Calculated properties

PBE0@PBE run on wurtzite ZnS, (10-10) surface, thickness t = 10.0 Å finished: calculated direct gap Eg,dir = 4.092 eV [observed: bulk ZnS (2H, P63mc): band gap 3.91 eV (2 K, gap at Gamma)]
DFT (LDA) run on Mg6P2SbAs (C2/m) finished: D(E) averaged from about 0.4 eV below to about 0.4 eV above EF = 0.125 states/eV per atom